Computed values

gaseous Se(NCO)2, name: bis(isocyanato)selenium by ωB97M-V//ωB97X-D3(BJ) -> Se(4p) character of the attached electron's orbital at the anion's equilibrium geometry 79 %, N(2p) character of the attached electron's orbital at the anion's equilibrium geometry 9 %, O(2p) character of the attached electron's orbital at the anion's equilibrium geometry 7 %, C(2p) character of the attached electron's orbital at the anion's equilibrium geometry 4 %, RMS orbital radius of the additional electron in the relaxed negative ion 1.9 angstrom
gaseous SeH(OtBu), name: (tert-butoxo)hydridoselenium by ωB97M-V//ωB97X-D3(BJ) -> Se(4p) character of the attached electron's orbital at the anion's equilibrium geometry 85 %, O(2p) character of the attached electron's orbital at the anion's equilibrium geometry 9 %, RMS orbital radius of the additional electron in the relaxed negative ion 1.7 angstrom
gaseous SeBr2, name: selenium dibromide by ωB97M-V//ωB97X-D3(BJ) -> Se(4p) character of the attached electron's orbital at the anion's equilibrium geometry 79 %, Br(4p) character of the attached electron's orbital at the anion's equilibrium geometry 21 %, RMS orbital radius of the additional electron in the relaxed negative ion 1.8 angstrom
gaseous SeCl3, name: selenium trichloride by ωB97M-V//ωB97X-D3(BJ) -> Se(4p) character of the attached electron's orbital at the anion's equilibrium geometry 66 %, Cl(3p) character of the attached electron's orbital at the anion's equilibrium geometry 33 %, RMS orbital radius of the additional electron in the relaxed negative ion 1.9 angstrom
gaseous SeEtCl, name: chloro(ethyl)selenium by ωB97M-V//ωB97X-D3(BJ) -> Se(4p) character of the attached electron's orbital at the anion's equilibrium geometry 64 %, Cl(3p) character of the attached electron's orbital at the anion's equilibrium geometry 31 %, RMS orbital radius of the additional electron in the relaxed negative ion 2.0 angstrom